formula; symmetry; case; method; result
MgCd2Te3; Cmc21; -2.25% uniaxial strain along [001], other dimensions held; MACE-MPA-0 (machine-learned potential); "energy relative to the unstrained cell 3.446 meV/atom; uniaxial stress, positive in tension -1.365 GPa"
CsClF6; R-3m; -; PBEsol+D3(BJ); volume 17.0 Å³/atom